Task: estimate the r²SCAN result for an O atom (bonded to 1 In and 2 Ga; 2.45 Å from the defect) at an O vacancy (charge 0; the missing O was bonded to 2 Ga and 3 Zn; nearest metals Zn at 1.7 Å, Ga at 1.7 Å, Ga at 2.3 Å, Zn at 2.4 Å and Zn at 2.5 Å) in a-InGaZnO4 (low density, 5.53 g/cc) (remark: such values missed their lab check; a learned potential made the glass).
Answer: quadrupole coupling C_Q of ¹⁷O 5.14 MHz and field-gradient asymmetry η 0.32